low-density a-InGaZnO$_4$ (ρ = 5.24 g/cm³), O atom (neighbours Ga at 1.84 Å (which has 3 O), Zn at 1.99 Å (4 O), In at 2.04 Å (4 O); 3.5 Å from the defect) at an O vacancy holding one H (charge 0; as H on metal; the missing O was bonded to 2 In, 1 Ga and 1 Zn; nearest metals Zn at 1.7 Å, Ga at 1.9 Å, In at 2.3 Å, In at 2.6 Å and In at 3.9 Å)
functional: r2SCAN meta-GGA
remark: not checked against measurements; a learned potential made the glass; this form is never the stable one in HSE06
A$_{iso}$(¹⁷O): -67.9 MHz
principal ¹⁷O hyperfine coupling constant of smallest magnitude: -55.3 MHz
principal ¹⁷O HFCC (middle in magnitude): -56.2 MHz
principal ¹⁷O hyperfine coupling constant of largest magnitude: -92.1 MHz

amorphous indium-gallium oxide (1:5 In:Ga), O atom (neighbours Ga at 1.82 Å (which has 3 O), Ga at 1.88 Å (4 O), Ga at 2.00 Å (5 O); 1.69 Å from the defect) at an O vacancy holding one H (charge 0; as H on metal; the missing O was bonded to 3 Ga; nearest metals Ga at 1.9 Å, Ga at 1.9 Å, Ga at 2.5 Å, Ga at 3.3 Å and Ga at 3.5 Å)
functional: r2SCAN meta-GGA
remark: not checked against measurements; a learned potential made the glass; this form is never the stable one in HSE06
A$_{iso}$(¹⁷O): -72.0 MHz
principal ¹⁷O hyperfine coupling constant of smallest magnitude: -55.0 MHz
principal ¹⁷O HFCC (middle in magnitude): -56.0 MHz
principal ¹⁷O hyperfine coupling constant of largest magnitude: -105 MHz

amorphous gallium-zinc oxide (1:2 Ga:Zn), O atom (neighbours Ga at 1.83 Å (which has 4 O), Zn at 1.93 Å (3 O), Zn at 2.05 Å (4 O); 3.37 Å from the defect) at an O vacancy with one H 2.9 Å away (charge 0; as H on metal; the missing O was bonded to 1 Ga and 3 Zn; the metals nearest to the vacant site are Zn at 1.7 Å, Zn at 1.9 Å, Ga at 3.4 Å, Zn at 3.4 Å and Ga at 3.6 Å)
functional: HSE06 on r²SCAN geometries
remark: not checked against measurements; a learned potential made the glass; this form is never the stable one in HSE06
A$_{iso}$(¹⁷O): -32.8 MHz
principal ¹⁷O hyperfine coupling constant of smallest magnitude: -26.9 MHz
principal ¹⁷O HFCC (middle in magnitude): -27.1 MHz
principal ¹⁷O hyperfine coupling constant of largest magnitude: -44.4 MHz

amorphous mixed oxide of indium, gallium and zinc in the atomic proportions 4:2:3, O atom (neighbours Ga at 1.93 Å (which has 5 O), Zn at 1.94 Å (4 O), Ga at 2.03 Å (5 O), In at 2.29 Å (4 O); 3.26 Å from the defect) at an O vacancy holding one H (charge 0; as H on metal; the missing O was bonded to 3 In; nearest metals In at 2.1 Å, In at 2.2 Å, In at 2.3 Å, Ga at 3.0 Å and Zn at 3.4 Å)
functional: HSE06 on r²SCAN geometries
remark: not checked against measurements; a learned potential made the glass; it may ionize in a larger cell; this form is never the stable one in HSE06
A$_{iso}$(¹⁷O): -147 MHz
principal ¹⁷O hyperfine coupling constant of smallest magnitude: -134 MHz
principal ¹⁷O HFCC (middle in magnitude): -134 MHz
principal ¹⁷O hyperfine coupling constant of largest magnitude: -171 MHz